DFT results

Zr2V3W (space group R-3m) / DFT (r2SCAN) / 4d orbital population per Zr atom (occupied states): 3.1 / occupied Zr 4d band center relative to the Fermi level: -1.28 eV / 3d orbital population per V atom (occupied states): 3.9 / occupied V 3d band center relative to the Fermi level: -1.15 eV / 5d orbital population per W atom (occupied states): 5.2 / occupied W 5d band center relative to the Fermi level: -1.79 eV
Ca6Zn5Ge (space group Cmmm) / DFT (r2SCAN) / L* value: 80 / redness (a*): 2 / yellowness (b*): 1 / chroma in the CIE L*a*b* colour space: 2
C16H10N4 (space group C2, #5) / r2SCAN+rVV10 / splitting of the top two valence bands: 0.05 eV
Al3Ca2MgPt2 (space group Cm, #8) / DFT (r2SCAN) / 5d orbital population per Pt atom (occupied states): 9.2 / occupied Pt 5d band center relative to the Fermi level: -3.85 eV / 3p orbital population per Al atom (occupied states): 2.6 / occupied Al 3p band center relative to the Fermi level: -2.77 eV
Br4CsInMn (space group P2_1/m, #11) / r2SCAN+U+rVV10 / mean atomic spin moment of manganese including its induced spin density: 5 μ_B
Ca4Ni (space group Ibam) / DFT (r2SCAN) / calculated bandgap: 0.00 eV
InPdPt (space group P2_1/m, #11) / DFT (r2SCAN) / E_form: -0.46 eV/atom
C4H14Br4N2Sn (space group P21/c) / r2SCAN+rVV10 / m_h at 2° to [001]: 4.9 m_e / effective hole mass parallel to b: 9.0 m_e